Simulation summary

| Formula | Symmetry | Case | Functional | Result |
|---|---|---|---|---|
| D019 Co3W | - | - | EAM (force field) | lowest optical phonon at the zone centre (negative if imaginary) -90.02 cm⁻¹ |
| GaMoNbSc | P4mm | biaxial ε_∥ = +1%, (110) plane | hybrid DFT (HSE06) | lowest optical phonon at the zone centre (negative if imaginary) 76.31 cm⁻¹ |
| Al5As5GaP | P3m1 | - | PET-OMAD-S (machine-learned potential) | lowest optical phonon at the zone centre (negative if imaginary) 39.09 cm⁻¹ |
| FeB-type titanium monosilicide | Pnma | biaxial ε_∥ = -0.5%, (001) plane | hybrid DFT (HSE06) | lowest optical phonon at the zone centre (negative if imaginary) 177.2 cm⁻¹ |
| In3Zr | I4/mmm | biaxial ε_∥ = -1.2%, (001) plane | DFT (r2SCAN) | lowest optical phonon at the zone centre (negative if imaginary) 77.36 cm⁻¹ |
| BaCaFeO5Sr | Imm2 | - | DFT (PBEsol) | lowest optical phonon at the zone centre (negative if imaginary) 81.64 cm⁻¹ |
| CdHgMgS4Zn | Pm | - | PET-MAD-S 1.6 (machine-learned potential) | lowest optical phonon at the zone centre (negative if imaginary) 31.88 cm⁻¹ |
| NbRu2Al | Fm-3m | +1.5% biaxial strain in the (001) plane, other dimensions held | DFT (PBEsol) | lowest optical phonon at the zone centre (negative if imaginary) 186.0 cm⁻¹ |
| AuCu2S4Sb | I-42m | +2% [001] uniaxial strain, lateral dimensions fixed | PET-MAD-S 1.6 (machine-learned potential) | lowest optical phonon at the zone centre (negative if imaginary) -32.78 cm⁻¹ |
| cubic tantalum(IV) carbide | - | under uniaxial strain of -1.5% in the [111] direction | hybrid DFT (HSE06) | lowest optical phonon at the zone centre (negative if imaginary) 574.1 cm⁻¹ |
| MgScPtZn | F-43m | - | DFT (r2SCAN) | lowest optical phonon at the zone centre (negative if imaginary) 89.08 cm⁻¹; electron-phonon coupling constant λ 0.428; electrons' mean free path at 300 K 6.658 nm |
| SSc3Se2 | Immm | - | HSE12s | lowest optical phonon at the zone centre (negative if imaginary) 96.23 cm⁻¹ |